Task: estimate the r2SCAN meta-GGA result for CaAuBi (space group P4/nmm).
Answer: heat of formation -0.7 eV per atom

Task: estimate the MACE-MPA-0 (machine-learned potential) result for Ca2AsN3 (space group Cmc21).
Answer: heat of formation -0.7 eV per atom